Calculated properties

1. the aqueous cleavage of the Si-Si bond of SiH(OSiH3)(SiH3)-SiH3 (a cluster model of silicon's native oxide) by water (helped by H3PO4), 3 further explicit waters, etchant at 1 mol/L, associative path: LC-ωPBE-D3(BJ)/SMD//B3LYP-D4 (remark: this method missed its lab check) ΔG of the reactant complex vs. separated reactants (25 °C) 22.5 kJ mol⁻¹, Gibbs energy of activation for TS1 measured from the separated reactants (Si-O formation and H transfer, 25 °C) 114.8 kJ mol⁻¹, G(first intermediate, adduct) − G(separated reactants) at 25 °C 103.4 kJ mol⁻¹, free energy of the second transition state (Si–Si bond breaking) with respect to the isolated reactants at 25 °C 134.6 kJ mol⁻¹, free energy of intermediate 2, with the bond cleaved and a new group on the centre, relative to the isolated reactants at 25 °C 98.5 kJ mol⁻¹, relative free energy of the product complex (PC) at 25 °C, with the sum of the isolated reactants set to zero -67.9 kJ mol⁻¹
2. aqueous cleavage of the Si-N bond of SiCl(OH)2-NHSiH3 (a cluster model of nitride with leftover Cl) by HF with HCl, 3 further explicit waters, etchant at 1 mol/L, its parts already together, associative path: r²SCAN-D4/SMD//B3LYP-D4 (remark: this method missed its lab check) ΔG of the reactant complex vs. separated reactants (25 °C) 16.9 kJ mol⁻¹, G(TS1) − G(separated reactants) for Si–F formation at 25 °C 41.7 kJ mol⁻¹, free energy ΔG of the reaction intermediate referenced to infinitely separated reactants (adduct, 25 °C) -24.7 kJ mol⁻¹, G_rel(TS2) at 25 °C (Si–N bond rupture, isolated reactants = 0) -2.4 kJ mol⁻¹, relative free energy of the product complex (PC) at 25 °C, with the sum of the isolated reactants set to zero -66.0 kJ mol⁻¹